{"formula": "single W adatom on clean RuAl(110)", "xc": "rev-vdW-DF2", "distance to the nearest Ru atom (at the easiest hop's saddle) [Å]": 2.24, "height above the clean surface's outermost atom (at the easiest hop's saddle) [Å]": 1.67, "Bader charge (at the easiest hop's saddle) [e]": -0.28, "magnitude of its Hirshfeld spin moment (at the easiest hop's saddle) [μB]": 0.00}
{"formula": "polar orthorhombic (Pca21) Hf0.5Zr0.5O2 with Sc on 6.25% of the cation sites and compensating vacancies on 1.56% of the O sites", "case": "(001) film, -2% biaxial strain, one Hf15Zr15Sc2O63 SQS", "xc": "r²SCAN+rVV10", "density [g/cm³]": 8.185, "effective polar phonon frequency [cm-1]": 325}